O vacancy near the interface of orthorhombic HfO2(100) on amorphous SiO2, 3.0 Å into the orthorhombic HfO2 from interface 1, at a site bonded to 4 Hf | hybrid DFT (HSE06) (remark: one site in one model; this method missed its lab check) | isotropic 177Hf hyperfine parameter at the most spin-polarized atom in charge state -1 -30.6 MHz